DFT results

WCl6/m-HfO2(-111) (clean surface), coverage 0.76 per nm², reacted: split into WCl5 (on Hf and O) and Cl (on Hf), 1 W-Cl bond opened by ωB97M-V//r2SCAN+rVV10 (remark: not checked against measurements; other products may be lower) => reactive adsorption energy from the gas (negative if exothermic) -3.87 eV
WF6/diamond(100)-2×1 (bare, symmetric dimers), coverage 0.99 per nm², reacted: split into WF4 (on C) and 2 × F (on C), 2 W-F bonds opened by HSE06-D3//r2SCAN+rVV10 (remark: the same calculation in r2SCAN+rVV10 missed its lab check; other products may be lower) => reactive adsorption energy from the gas (negative if exothermic) -2.48 eV
H2O2 adsorbed on bare bixbyite In2O3(111), coverage 0.56 per nm², reacted: split into O2H (on In) and H (on O), 1 O-H bond opened by HSE06-D3//r2SCAN+rVV10 (remark: other products may be lower) => reactive adsorption energy from the gas (negative if exothermic) -2.01 eV
ClF3 adsorbed on H-terminated Si(110), with one H on each top Si atom, coverage 0.80 per nm², reacted: split into Cl (on Si) and 3 × F (on Si), 3 Cl-F bonds opened by r2SCAN+rVV10 (remark: not checked against measurements; other products may be lower) => reactive adsorption energy from the gas (negative if exothermic) -10.94 eV